Si: silicon with 3 B and 1 Ga added, and 3 Si removed, structure 0ba575; PBEsol; energy relative to the starting structure -0.42 eV
SiC: 4H-SiC with 1 B, 2 C and 1 O added, and 1 Si removed, in charge state −1, structure ed71ff; PBEsol; energy relative to the starting structure -1.86 eV